First-principles data

HSE06 run on nearest-neighbor Cl_Se–Cl_Se pair on opposite sides of a free-standing 2H-WSe2 monolayer (remark: not checked against measurements) finished: complex binding energy (> 0 is attractive) for neutral defects = 0.47 eV
rev-vdW-DF2 run on O on Te's site beside O on Te's site in the same plane in free-standing monolayer 2H-MoTe2 (remark: not checked against measurements) finished: complex binding energy (> 0 is attractive) for neutral defects = -0.13 eV
rev-vdW-DF2 run on Se_S/V_S complex (vacancy on the opposite side of the layer) in free-standing monolayer 2H-MoS2 (remark: not checked against measurements) finished: complex binding energy (> 0 is attractive) for neutral defects = -0.08 eV